DFT results

1. monoclinic Y2Nb2CSi2 (space group C2/m, #12): r²SCAN first-shell ⟨d⟩ at the Nb site 2.076 angstrom
2. Nb4ZrSTe9 (space group Cm): r2SCAN+rVV10 first-shell ⟨d⟩ at the Nb site 2.789 angstrom